First-principles data

Task: estimate the r2SCAN meta-GGA result for H_i–O_i in C-type Y2O3 (charge -1, atom: Y with 1 H at 2.12 Å and 7 O at 2.28 to 2.42 Å, 2.1 Å from the defect).
Answer: ground-state partial charge on yttrium from Bader analysis 2.20 e and shift in the QTAIM atomic charge of Y from its value in the defect-free crystal 0.00 e